Calculated properties

[RPBE//r2SCAN+rVV10] initially clean amorphous HfO2 with 10.0 O atoms per nm² replaced by S, reaction O(surface) + H2S(g) → S(surface) + H2O(g), 1.20 nm² cell (remark: not checked against measurements; a rebuilt layer, which a real surface needn't reach; one patch of a glass that a learned potential made; the slab may be too thin): coverage-averaged reaction energy, 0 → this coverage = 0.54 eV, average reaction energy from 7.5 per nm² to this coverage = 0.86 eV
[RPA@PBEsol//r2SCAN+rVV10] pristine monoclinic ZrO2(-111) slab after adding 5.3 HBr per nm² as adsorbate, reaction HBr(g) → HBr(surface, split or whole), 1.33 nm² cell (remark: not checked against measurements; a rebuilt layer, which a real surface needn't reach): coverage-averaged reaction energy, 0 → this coverage = -1.54 eV
[r2SCAN+rVV10] initially bare anatase TiO2(101), after replacing 7.8 O per nm² by S, reaction O(surface) + H2S(g) → S(surface) + H2O(g), 1.16 nm² cell (remark: not checked against measurements): coverage-averaged reaction energy, 0 → this coverage = 0.53 eV, average reaction energy from 5.2 per nm² to this coverage = 1.13 eV
[HSE06//r2SCAN+rVV10] (2×1)-reconstructed Si(100) with OH/H-capped dimers (one of each per dimer, every OH on the same side of the row) after OH→F exchange of 0.8 per nm², reaction OH(surface) + HF(g) → F(surface) + H2O(g), 1.18 nm² cell (remark: r2SCAN+rVV10 missed its lab check on metals): coverage-averaged reaction energy, 0 → this coverage = -0.35 eV
[rev-vdW-DF2//r2SCAN+rVV10] initially bare Al(100), after adsorbing 12.6 H per nm², reaction H(g) → H(surface), 1.27 nm² cell (remark: r2SCAN+rVV10 missed its lab check): coverage-averaged reaction energy, 0 → this coverage = -2.42 eV
[r2SCAN+rVV10] Cl/Cu(111) with 6.1 Cl atoms nm⁻² adsorbed on the originally clean surface, reaction Cl(g) → Cl(surface), 0.66 nm² cell (remark: this method missed its lab check): coverage-averaged reaction energy, 0 → this coverage = -3.65 eV
[rev-vdW-DF2//r2SCAN+rVV10] initially bare α-Al2O3(0001), after replacing 7.3 O per nm² by 2 F each, reaction O(surface) + F2(g) → 2 F(surface) + 1/2 O2(g), 1.37 nm² cell (remark: not checked against measurements; a rebuilt layer, which a real surface needn't reach): coverage-averaged reaction energy, 0 → this coverage = -5.14 eV
[rev-vdW-DF2//r2SCAN+rVV10] (100)-(2×1) Si0.5Ge0.5 with a single H on each dimer atom, after trading 3.3 H per nm² for F, reaction H(surface) + HF(g) → F(surface) + H2(g), 1.23 nm² cell (remark: r2SCAN+rVV10 missed its lab check on metals; one random arrangement of the alloy): coverage-averaged reaction energy, 0 → this coverage = -0.99 eV, average reaction energy from 1.6 per nm² to this coverage = -0.98 eV
[rev-vdW-DF2//r2SCAN+rVV10] Cl/Ag(111) with 13.9 Cl atoms nm⁻² adsorbed on the originally clean surface, reaction Cl(g) → Cl(surface), 0.86 nm² cell (remark: r2SCAN+rVV10 missed its lab check; a rebuilt layer, which a real surface needn't reach): coverage-averaged reaction energy, 0 → this coverage = -2.65 eV
[HSE06//r2SCAN+rVV10] NH2/NH-bearing a-Si3N4 + 1.7 HF(ads)/nm² in a rearranged geometry, reaction HF(g) → HF(surface, split or whole), 1.16 nm² cell (remark: not checked against measurements; a rebuilt layer, which a real surface needn't reach; its edge-sharing tetrahedra may be unusually reactive; one patch of a glass that a learned potential made): coverage-averaged reaction energy, 0 → this coverage = -2.46 eV, average reaction energy from 0.9 per nm² to this coverage = -2.32 eV
[RPBE//r2SCAN+rVV10] initially bare α-quartz SiO2(0001), closed by siloxane bridges, after adsorbing 1.4 HCl per nm², reaction HCl(g) → HCl(surface, split or whole), 1.44 nm² cell (remark: not checked against measurements; a rebuilt layer, which a real surface needn't reach): coverage-averaged reaction energy, 0 → this coverage = -0.66 eV, average reaction energy from 0.7 per nm² to this coverage = -0.65 eV
[rev-vdW-DF2//r2SCAN+rVV10] F/Ru(0001) with 11.9 F atoms nm⁻² adsorbed on the originally clean surface, reaction 1/2 F2(g) → F(surface), 0.76 nm² cell (remark: r2SCAN+rVV10 missed its lab check): coverage-averaged reaction energy, 0 → this coverage = -2.92 eV, average reaction energy from 7.9 per nm² to this coverage = -2.70 eV
[r2SCAN+rVV10] initially clean w-ZnO(10-10) after exchanging 4.5 O per nm² for 2 Br each, reaction O(surface) + 2 HBr(g) → 2 Br(surface) + H2O(g), 1.34 nm² cell (remark: not checked against measurements; a rebuilt layer, which a real surface needn't reach): coverage-averaged reaction energy, 0 → this coverage = -2.54 eV, average reaction energy from 3.0 per nm² to this coverage = -2.04 eV
[rev-vdW-DF2//r2SCAN+rVV10] initially bare TiN(111), ending in Ti, after replacing 1.1 N per nm² by 3 Cl each, reaction N(surface) + 3 HCl(g) → 3 Cl(surface) + NH3(g), 0.93 nm² cell (remark: not checked against measurements; its electronic state is in doubt): coverage-averaged reaction energy, 0 → this coverage = -6.16 eV
[rev-vdW-DF2//r2SCAN+rVV10] formerly bare GaN(10-10) after exchanging 1.0 N per nm² for Cl at 3 Cl per N, reaction N(surface) + 3/2 Cl2(g) → 3 Cl(surface) + 1/2 N2(g), 0.99 nm² cell (remark: not checked against measurements): coverage-averaged reaction energy, 0 → this coverage = -5.90 eV
[RPBE//r2SCAN+rVV10] initially bare Pt(111), after adsorbing 7.5 O per nm², reaction O(g) → O(surface), 0.80 nm² cell (remark: r2SCAN+rVV10 missed its lab check; a rebuilt layer, which a real surface needn't reach; r2SCAN+rVV10's magnetism here may be an artefact): coverage-averaged reaction energy, 0 → this coverage = -3.51 eV
[rev-vdW-DF2//r2SCAN+rVV10] initially bare RuAl(110), after adsorbing 12.0 S per nm², reaction S(g) → S(surface), 1.00 nm² cell (remark: r2SCAN+rVV10 missed its lab check; a rebuilt layer, which a real surface needn't reach; r2SCAN+rVV10's magnetism here may be an artefact): coverage-averaged reaction energy, 0 → this coverage = -4.67 eV
[r2SCAN+rVV10] initially bare NiSi(010), in the setting Pnma, whose b is the shortest axis, after adsorbing 14.2 Br per nm², reaction Br(g) → Br(surface), 1.13 nm² cell (remark: not checked against measurements; a rebuilt layer, which a real surface needn't reach; the starting surface has a lower form): coverage-averaged reaction energy, 0 → this coverage = -2.60 eV
[rev-vdW-DF2//r2SCAN+rVV10] initially unpassivated, dimerized germanium (100) in the buckled p(2×2) structure, after adsorbing 12.5 bromine atoms per nm², reaction HBr(g) → Br(surface) + 1/2 H2(g), 1.28 nm² cell (remark: r2SCAN+rVV10 missed its lab check on metals; a rebuilt layer, which a real surface needn't reach): coverage-averaged reaction energy, 0 → this coverage = -0.87 eV